formula & case & method & remark & result \\
\hline
clean surface of Al$_2$O$_3$ in the amorphous phase & Cl atom (in Cl3Hf; bonded to Hf; Cl-Hf 2.35 Å) of reacted HfCl4 (split into Cl3Hf (on Al and O) and Cl (on Al)), surface concentration Γ = 0.90 nm⁻² & r2SCAN on r2SCAN+rVV10 geometries & one small patch, and a learned potential made the glass; other products may be lower & ground-state Bader charge of Cl -0.61 e; Q$_{Bader}$ of Cl (final state, incl. core-hole charge) 0.10 e; screening electrons gained by the adsorbate with the core hole (Bader count, which overstates charge transfer) 0.17 \\
non-crystalline InGaZnO$_4$ carrying 6.9 OH per nm² of surface & Cl atom (bonded to Zr; accepting an H bond from O; Cl-Zr 2.59 Å; one of 3 alike) of intact adsorbed ZrCl4, surface concentration Γ = 0.86 nm⁻² & r2SCAN on r2SCAN+rVV10 geometries & one small patch, and a learned potential made the glass; the surface is metastable, as it has a lower form; a bond of the surface opens & ground-state Bader charge of Cl -0.71 e; Q$_{Bader}$ of Cl (final state, incl. core-hole charge) -0.01 e; screening electrons gained by the adsorbate with the core hole (Bader count, which overstates charge transfer) 0.16; initial-state ΔBE(Cl 2p3/2) range across like atoms (max − min) 0.11 eV \\
Ir(111) surface with a 1/4 ML (2×2) oxygen overlayer in fcc hollow sites & Cl atom (bonded to Al; one of 2 alike) of intact adsorbed AlCl3, surface concentration Γ = 0.98 nm⁻² & r2SCAN on r2SCAN+rVV10 geometries & - & ground-state Bader charge of Cl -0.79 e; Q$_{Bader}$ of Cl (final state, incl. core-hole charge) 0.01 e; screening electrons gained by the adsorbate with the core hole (Bader count, which overstates charge transfer) 0.27 \\
hydroxylated monoclinic HfO2(001), with 7.6 bridging OH per nm² & Cl atom (in Cl4Ta; bonded to Ta; one of 2 alike) of the adsorbed product of the step O-H* + TaCl5 → O-TaCl4* + HCl, coverage 0.95 per nm² & r2SCAN on r2SCAN+rVV10 geometries & the product may have lower forms & ground-state Bader charge of Cl -0.53 e; Q$_{Bader}$ of Cl (final state, incl. core-hole charge) 0.11 e; screening electrons gained by the adsorbate with the core hole (Bader count, which overstates charge transfer) 0.24; initial-state ΔBE(Cl 2p3/2) range across like atoms (max − min) 0.13 eV \\
dehydrated amorphous SiO$_2$ surface exposing strained silicon atoms and bearing 1.4 free OH groups per square nanometer & Cl atom (in Cl5Si2; bonded to Si; one of 5 alike) of reacted Si2Cl6 (split into Cl5Si2 (on O) and Cl (on Si)), surface concentration Γ = 0.69 nm⁻² & r2SCAN on r2SCAN+rVV10 geometries & one small patch, and a learned potential made the glass; the surface is metastable, as it has a lower form; other products may be lower & ground-state Bader charge of Cl -0.73 e; Q$_{Bader}$ of Cl (final state, incl. core-hole charge) 0.02 e; screening electrons gained by the adsorbate with the core hole (Bader count, which overstates charge transfer) 0.07; initial-state ΔBE(Cl 2p3/2) range across like atoms (max − min) 0.11 eV \\
clean (110)-oriented RuAl surface & Cl atom (in ClGe; bonded to Ge) of reacted GeCl4 (split into ClGe (on Ru) and 3 × Cl (on Al and Ru)), surface concentration Γ = 1.00 nm⁻² & r2SCAN on r2SCAN+rVV10 geometries & other products may be lower & ground-state Bader charge of Cl -0.50 e \\
bare Si(100), with buckled dimers (p(2×2)) & Cl atom (in ClSi; bonded to Si) of reacted SiCl2 (split into ClSi (on Si) and Cl (on Si)), coverage 0.85 per nm² & r2SCAN on r2SCAN+rVV10 geometries & other products may be lower & ground-state Bader charge of Cl -0.75 e; Q$_{Bader}$ of Cl (final state, incl. core-hole charge) -0.05 e; screening electrons gained by the adsorbate with the core hole (Bader count, which overstates charge transfer) 0.58 \\
O-precovered Ru(0001) (0.25 ML, hcp sites, 2×2) & Cl atom (in Cl3Hf; bonded to Hf, and to Ru of the surface; one of 2 alike) of the adsorbed product of the step HfCl4 → HfCl3* + Cl*, surface concentration Γ = 0.99 nm⁻² & r2SCAN on r2SCAN+rVV10 geometries & the product may have lower forms & ground-state Bader charge of Cl -0.58 e; Q$_{Bader}$ of Cl (final state, incl. core-hole charge) -0.02 e; screening electrons gained by the adsorbate with the core hole (Bader count, which overstates charge transfer) 0.57 \\